Computed values

Compound	Space group	System	Method	Remark	Interatomic distance of the most elongated Ti-N neighbor pair at 17.5% strain in tension [Å]	Interatomic distance of the most elongated Ti-N neighbor pair at 20% strain in tension [Å]	Interatomic distance of the most elongated Ti-N neighbor pair at 22.5% strain in tension [Å]	Interatomic distance of the most elongated Ti-N neighbor pair at 25% strain in tension [Å]	Interatomic distance of the most elongated Ti-N neighbor pair at 27.5% strain in tension [Å]	Interatomic distance of the most elongated Ti-N neighbor pair at 30% strain in tension [Å]
TiN	Fm-3m, #225	in tension along [111], other stresses relaxed	r2SCAN meta-GGA	past the first instability in r2SCAN	2.207	2.224	2.242	2.261	2.280	2.300